α-quartz SiO2 (P3221), As on Si's site, charge -1, atom: O with 1 Si at 1.61 Å and 1 As at 1.83 Å, 1.8 Å from the defect | PBEsol ΔSCF on r2SCAN geometries (remark: such values missed their lab check) | O 1s XPS chemical shift relative to the defect-free host: -2.09 eV
amorphous InGaZnO4 of low density (4.75 g/cm³), O atom (neighbours Ga at 1.76 Å (which has 4 O), Zn at 1.96 Å (3 O), Zn at 1.97 Å (3 O); 2.61 Å from the defect) at an O vacancy holding two H (charge 0; as two H on metals; the missing O was bonded to 1 In and 3 Zn; nearest metals Zn at 1.9 Å, In at 2.0 Å, Zn at 2.1 Å, Zn at 2.9 Å and Zn at 3.1 Å) | HSE06 ΔSCF on r2SCAN geometries (remark: not checked against measurements; a learned potential made the glass) | O 1s core-level binding energy shift relative to the O average in the defect-free film: -0.59 eV
In-Ga-Zn oxide (amorphous, 2:1:1 metal atomic ratio), O atom (neighbours Ga at 1.97 Å (which has 4 O), Ga at 1.99 Å (4 O), Zn at 2.11 Å (4 O), In at 2.30 Å (6 O); 2.21 Å from the defect) at an O vacancy (charge +2; the missing O was bonded to 1 In, 1 Ga and 1 Zn; nearest metals Ga at 2.1 Å, Zn at 2.1 Å, In at 2.3 Å, In at 3.7 Å and In at 3.8 Å) | HSE06 ΔSCF on r2SCAN geometries (remark: not checked against measurements; a learned potential made the glass; without the cell's charged background, about 0.2 eV higher per unit of positive charge) | O 1s core-level binding energy shift relative to the O average in the defect-free film: 1.16 eV
m-phase HfO2(001) on an amorphous SiO2 layer, O atom (bonded to 1 Si at 1.67 Å and 2 Hf at 2.10 to 2.11 Å; 2.3 Å from the defect's centre; 0.3 Å into the monoclinic HfO2 from the interface) at an O vacancy (charge +1; spin moment 1 μB; 2.6 Å into the monoclinic HfO2 from the interface) in a stack | HSE06 ΔSCF (remark: atoms' shifts narrowly missed their lab check; one small model of the interface; the mean of any spin-split line) | O 1s core-level shift relative to the mean binding energy inside the defect-free monoclinic HfO2: 1.12 eV
pristine Ru(0001), O atom (bonded to C, and to Ru of the surface; accepting an H bond from O) of intact adsorbed hexafluoroacetylacetone (enol), adsorbed at a surface density of 0.99 × 10¹⁴ per cm² | PBEsol ΔSCF on r2SCAN+rVV10 geometries (remark: not checked against measurements) | core-level O 1s binding-energy shift (relative to O bonded to C in gaseous Hhfac, after adding the adsorbate-free surface's work function): -3.09 eV
bare AlN(10-10) surface, O atom (in ClMoO2; bonded to Mo, and to Al of the surface) of the adsorbed product of the step MoO2Cl2 → MoO2Cl* + Cl*, adsorbed at a surface density of 1.08 × 10¹⁴ per cm² | PBEsol ΔSCF on r2SCAN+rVV10 geometries (remark: not checked against measurements; the product may have lower forms) | O 1s core-level shift with respect to Mo-bound O in gaseous MoO2Cl2: -2.68 eV
diamond-cubic germanium, substitutional oxygen impurity, at the measured lattice, charge 0, atom: O with 2 Ge at 1.85 Å, part of the defect | PBEsol ΔSCF on r2SCAN geometries (remark: such values missed their lab check; one k-point can split like atoms by about 0.3 eV) | O 1s core-level binding energy shift relative to interstitial O in charge state 0: 0.02 eV
In-Ga-Zn oxide (amorphous, 3:1:2 metal atomic ratio), O atom (of a hydroxyl; neighbours Zn at 2.00 Å (which has 4 O), In at 2.21 Å (5 O), In at 2.27 Å (6 O); H at 0.971 Å; 0.97 Å from the defect) at interstitial H (charge +1; as a hydroxyl; nearest metals Zn at 2.2 Å, Ga at 2.5 Å, In at 2.6 Å, In at 2.9 Å and In at 2.9 Å) | HSE06 ΔSCF on r2SCAN geometries (remark: a learned potential made the glass; without the cell's charged background, about 0.2 eV higher per unit of positive charge) | O 1s core-level binding energy shift relative to the O average in the defect-free film: 1.68 eV
amorphous oxide of In and Ga in the atomic ratio 1:1, O atom (neighbours Ga at 1.84 Å (which has 4 O), In at 2.08 Å (6 O), In at 2.10 Å (5 O); 2.47 Å from the defect) at an O vacancy (charge 0; the missing O was bonded to 3 In and 1 Ga; nearest metals Ga at 1.7 Å, In at 2.0 Å, In at 2.5 Å, In at 2.7 Å and In at 3.2 Å) | HSE06 ΔSCF on r2SCAN geometries (remark: not checked against measurements; a learned potential made the glass; it may ionize in a larger cell) | O 1s core-level binding energy shift relative to the O average in the defect-free film: -0.14 eV
In-Ga-Zn oxide (amorphous, 4:1:1 metal atomic ratio), O atom (of a hydroxyl; neighbours Ga at 1.84 Å (which has 4 O), In at 2.20 Å (6 O); H at 0.967 Å; 0.97 Å from the defect) at interstitial H (charge -1; as a hydroxyl; nearest metals Ga at 2.5 Å, Zn at 2.7 Å, In at 2.7 Å, Zn at 3.1 Å and In at 3.2 Å) | HSE06 ΔSCF on r2SCAN geometries (remark: a learned potential made the glass; it may ionize in a larger cell; metals trap two of the electrons, and in HSE06 such forms are almost never as stable as charge +1; without the cell's charged background, about 0.2 eV higher per unit of positive charge) | O 1s core-level binding energy shift relative to the O average in the defect-free film: 2.01 eV
HfO2 (orthorhombic, (100) orientation) on Al2O3 (amorphous), O atom (bonded to 3 Al at 1.83 to 1.92 Å and 1 Hf at 2.38 Å; 0.8 Å into the amorphous Al2O3 from the interface) in a stack | r2SCAN ΔSCF on HSE06 geometries (remark: atoms' shifts narrowly missed their lab check; one small model of the interface; the band offset between the layers probably has the wrong sign) | O 1s core-level shift (CLS) from the average BE inside the orthorhombic HfO2 layer: 0.87 eV
amorphous Al2O3 on bixbyite In2O3(001), O atom (bonded to 1 Al at 1.73 Å and 2 In at 2.16 to 2.23 Å; 0.2 Å into the amorphous Al2O3 from the interface) in a stack | r2SCAN ΔSCF on HSE06 geometries (remark: atoms' shifts narrowly missed their lab check; one small model of the interface; includes this model's interface dipole) | core-level O 1s binding-energy shift (relative to the mean line inside the bixbyite In2O3): -0.21 eV
In-Ga-Zn oxide (amorphous, 3:2:1 metal atomic ratio), O atom (neighbours In at 2.19 Å (which has 6 O), In at 2.19 Å (5 O), In at 2.23 Å (5 O), In at 2.50 Å (6 O), In at 2.54 Å (5 O); 2.64 Å from the defect) at interstitial H (charge -1; as H on metal; nearest metals In at 1.7 Å, In at 2.0 Å, Ga at 2.6 Å, Ga at 2.7 Å and Ga at 3.5 Å) | r2SCAN ΔSCF (remark: not checked against measurements; a learned potential made the glass; usually not the lowest form at this charge; without the cell's charged background, about 0.2 eV higher per unit of positive charge) | O 1s core-level binding energy shift relative to the O average in the defect-free film: -0.20 eV
a-Al2O3/a-SiO2 stack, O atom (bonded to 1 Si at 1.63 Å and 2 Al at 1.87 to 1.88 Å; 2.5 Å from the defect's centre; 1.1 Å into the amorphous Al2O3 from the interface) at an O vacancy with added F (charge +1; 0.3 Å into the amorphous Al2O3 from the interface) in a stack | PBEsol ΔSCF on HSE06 geometries (remark: atoms' shifts narrowly missed their lab check; one small model of the interface; includes a wider rearrangement of the stack) | change in the same atom's O 1s binding energy on introducing the defect: 1.38 eV | initial-state contribution to the O 1s core-level shift relative to the same atom without the defect: 1.26 eV | contribution of final-state screening to the oxygen 1s XPS shift compared with the same atom without the defect: 0.12 eV
a-SiO2/a-InGaZnO4 stack, O atom (bonded to 2 Si at 1.62 to 1.63 Å with an angle of 132°; 5.6 Å into the amorphous SiO2 from the interface) in a stack | r2SCAN ΔSCF on HSE06 geometries (remark: atoms' shifts narrowly missed their lab check; one small model of the interface; includes this model's interface dipole) | ΔBE(O 1s) vs. the amorphous InGaZnO4 interior mean: 1.91 eV
Al2O3 on In-terminated InAs(001), O atom (bonded to 3 Al at 1.74 to 1.77 Å; 5.3 Å into the amorphous Al2O3 from the interface) in a stack | HSE06 ΔSCF (remark: atoms' shifts narrowly missed their lab check; one small model of the interface) | ΔBE(O 1s) vs. the amorphous Al2O3 interior mean: 0.69 eV
a-Al2O3/a-InGaZn4O7 stack, O atom (bonded to 1 Ga at 1.88 Å, 2 Zn at 1.99 to 2.13 Å and 1 Al at 2.04 Å; 2.9 Å from the defect's centre; 2.1 Å into the amorphous InGaZn4O7 from the interface) at N on O's site with added H (charge 0; 1.7 Å into the amorphous InGaZn4O7 from the interface) in a stack | HSE06 ΔSCF (remark: atoms' shifts narrowly missed their lab check; one small model of the interface; a lower structure may be missing) | change in the same atom's O 1s binding energy on introducing the defect: -0.16 eV
amorphous oxide of In and Zn in the atomic ratio 5:1, O atom (neighbours In at 2.08 Å (which has 6 O), In at 2.22 Å (6 O), Zn at 2.25 Å (5 O), In at 2.27 Å (6 O)), quenched, defect-free, sample ID 2 | r2SCAN ΔSCF (remark: not checked against measurements; a learned potential made the glass) | O 1s core-level binding energy shift relative to the O average in the defect-free film: -0.40 eV
In-Ga-Zn oxide (amorphous, 1:1:4 metal atomic ratio), O atom (neighbours Zn at 1.90 Å (which has 4 O), Zn at 1.91 Å (4 O), Zn at 1.92 Å (4 O); 3.19 Å from the defect) at an O vacancy holding one H (charge +1; as H on metal; the missing O was bonded to 1 Ga and 2 Zn; nearest metals Ga at 1.7 Å, Zn at 1.9 Å, Zn at 2.9 Å, Ga at 3.4 Å and Zn at 3.4 Å) | r2SCAN ΔSCF (remark: not checked against measurements; a learned potential made the glass; without the cell's charged background, about 0.2 eV higher per unit of positive charge) | O 1s core-level binding energy shift relative to the O average in the defect-free film: -0.80 eV
SiO2/Si(001) (model 4), O atom (bonded to 2 Si at 1.57 to 1.81 Å with an angle of 153°; 0.0 Å from the defect's centre; 3.1 Å into the amorphous SiO2 from the interface) at an O dangling bond (backed by one Si) (charge -1; 3.1 Å into the amorphous SiO2 from the interface) in a stack | r2SCAN ΔSCF on HSE06 geometries (remark: atoms' shifts narrowly missed their lab check; one small model of the interface) | change in the same atom's O 1s binding energy on introducing the defect: -2.62 eV
amorphous In-Ga-Zn oxide (In:Ga:Zn = 2:2:1), O atom (neighbours In at 2.02 Å (which has 5 O), In at 2.06 Å (5 O), In at 2.32 Å (6 O)), defect-free, quenched sample 3 | r2SCAN ΔSCF (remark: not checked against measurements; a learned potential made the glass) | O 1s core-level binding energy shift relative to the O average in the defect-free film: -0.15 eV
monoclinic zirconium dioxide (P2_1/c, monoclinic), fluorine substituting for oxygen complexed with a hydrogen interstitial, charge 0, on the O site with 3 Zr at 2.05 to 2.16 Å, atom: O with 4 Zr at 2.08 to 2.30 Å, 4.0 Å from the defect | r2SCAN ΔSCF (remark: such values missed their lab check) | O 1s binding energy shift with respect to the corresponding site in the pristine bulk: 0.24 eV | O 1s binding energy minus its site-averaged value in the defect-free lattice: 0.46 eV | O 1s initial-state CLS vs. the equivalent site in defect-free bulk: 0.22 eV | final-state relaxation contribution to the O 1s BE shift from the perfect-lattice value at the same site: 0.02 eV
(0001) Al0.25Ga0.75N capped with Al2O3, O atom (bonded to 4 Al at 1.83 to 2.01 Å; 2.2 Å from the defect's centre; 2.6 Å into the amorphous Al2O3 from the interface at the Ga face (0001) of Al0.25Ga0.75N) at an O vacancy (charge +2; 0.8 Å into the amorphous Al2O3 from the interface at the Ga face (0001) of Al0.25Ga0.75N) in a stack | PBEsol ΔSCF on HSE06 geometries (remark: atoms' shifts narrowly missed their lab check; one small model of the interface; the glass has partly ordered) | change in the same atom's O 1s binding energy on introducing the defect: 1.29 eV | initial-state contribution to the O 1s core-level shift relative to the same atom without the defect: 1.53 eV | contribution of final-state screening to the oxygen 1s XPS shift compared with the same atom without the defect: -0.24 eV
a-Al2O3/a-In3GaZn2O8 stack, O atom (bonded to 1 H at 0.98 Å, 1 Zn at 1.99 Å and 1 In at 2.15 Å; bonded to the added H; 1.5 Å into the amorphous In3GaZn2O8 from the interface) at an O vacancy with added 2 H (charge +4; 2.0 Å into the amorphous In3GaZn2O8 from the interface) in a stack | HSE06 ΔSCF (remark: atoms' shifts narrowly missed their lab check; one small model of the interface; includes a wider rearrangement of the stack; the passivant doesn't stay bonded at the defect) | change in the same atom's O 1s binding energy on introducing the defect: 2.70 eV
TiN(001)/m-HfO2(010)/TiN(001) stack, O atom (bonded to 1 Ti at 2.02 Å and 2 Hf at 2.02 to 2.09 Å; 2.7 Å from the defect's centre; 2.0 Å into the monoclinic HfO2(010) from the electrode's outer plane) at C on O's site (2.2 Å into the monoclinic HfO2(010) from the electrode's outer plane) in a stack | LAK ΔSCF on r2SCAN geometries (remark: atoms' shifts narrowly missed their lab check; one small model of the interface; the stack has a lower, rebuilt form; includes a wider rearrangement of the stack; the shift's zero is unsure by a few tenths of an eV) | O 1s CLS vs. the average BE 3–5.5 Å from the metal in defect-free m-HfO2(010): -0.98 eV
α-aluminum oxide (R-3c, rhombohedral), zinc substituting for aluminum, charge -1, atom: O with 3 Al at 1.81 to 1.92 Å and 1 Zn at 2.19 Å, 2.2 Å from the defect | PBEsol ΔSCF on r2SCAN geometries (remark: such values missed their lab check) | O 1s XPS chemical shift relative to the defect-free host: -0.95 eV
bare InP(110) surface, O atom (in ClMoO2; bonded to Mo, and to In of the surface; one of 2 alike) of the adsorbed product of the step MoO2Cl2 → MoO2Cl* + Cl*, adsorbed at a surface density of 0.68 × 10¹⁴ per cm² | HSE06 ΔSCF on r2SCAN+rVV10 geometries (remark: not checked against measurements; the product may have lower forms; less sure, as electrons probably drifted into a level that the hole pulls down) | O 1s core-level shift with respect to Mo-bound O in gaseous MoO2Cl2: -2.42 eV
amorphous HfO2 with 6.7 OH groups/nm², O atom (bonded to C and Si; O-C 1.42 Å, O-Si 1.64 Å) of intact adsorbed Si(OEt)4, adsorbed at a surface density of 0.84 × 10¹⁴ per cm² | PBEsol ΔSCF on r2SCAN+rVV10 geometries (remark: not checked against measurements; one small patch, and a learned potential made the glass; a bond of the surface opens) | O 1s binding energy shift vs. O bound to C and Si in gaseous Si(OEt)4: -0.83 eV
HfO2/SiO2 (La-doped) on Si(001), O atom (bonded to 3 Hf at 2.04 to 2.18 Å; 0.9 Å into the amorphous HfO2 from the SiO2/HfO2 interface nearest the channel's upper face) in a stack | PBEsol ΔSCF on HSE06 geometries (remark: atoms' shifts narrowly missed their lab check; one small model of the interface; includes this model's interface dipole) | O 1s photoelectron peak shift in binding energy, zeroed at the mean line within the amorphous SiO2 film on the channel's upper side: -1.68 eV | initial-state (IS) core-level shift ΔE_IS of O 1s, with the mean binding energy inside the amorphous SiO2 on the channel's top face taken as zero: -0.46 eV | core-hole screening component of the oxygen 1s XPS shift from the mean peak position inside the amorphous SiO2 covering the channel's top face: -1.22 eV
In-Ga-Zn oxide (amorphous, 1:3:6 metal atomic ratio), O atom (neighbours Ga at 1.90 Å (which has 4 O), Zn at 1.96 Å (3 O), Zn at 2.03 Å (5 O), Zn at 2.07 Å (3 O); 2.93 Å from the defect) at an O vacancy (charge 0; the missing O was bonded to 1 Ga and 3 Zn; nearest metals Ga at 1.6 Å, Zn at 1.6 Å, Zn at 1.9 Å, Zn at 2.5 Å and Zn at 3.3 Å) | LAK ΔSCF on r2SCAN geometries (remark: not checked against measurements; a learned potential made the glass) | O 1s core-level binding energy shift relative to the O average in the defect-free film: 0.25 eV
bare Rh(111), O atom (bonded to Ru, and to 3 Rh of the surface) of intact adsorbed RuO4, coverage 1.01 per nm² | RPBE ΔSCF on r2SCAN+rVV10 geometries (remark: not checked against measurements; partly dissociated, with a bond stretched by over 18%; at best metastable, as a reacted form is lower) | O 1s binding energy shift relative to O bonded to Ru in gas-phase RuO4 (work function of the adsorbate-free surface added): -4.36 eV
bare RuAl(110) surface, O atom (in C3H9OSi; bonded to Si, and to 2 Al and Ru of the surface) of reacted SiMe3(OMe) (split into C3H9OSi (on Al and Ru) and CH3 (on Al and Ru)), adsorbed at a surface density of 1.00 × 10¹⁴ per cm² | r2SCAN ΔSCF on r2SCAN+rVV10 geometries (remark: not checked against measurements; other products may be lower) | core-level O 1s binding-energy shift (relative to O bonded to C and Si in gaseous SiMe3(OMe), after adding the adsorbate-free surface's work function): -1.51 eV | initial-state part of the O 1s shift (relative to O bonded to C and Si in gaseous SiMe3(OMe), after adding the adsorbate-free surface's work function): 1.93 eV | final-state (screening) part of the O 1s shift (relative to O bonded to C and Si in gaseous SiMe3(OMe), after adding the adsorbate-free surface's work function): -3.44 eV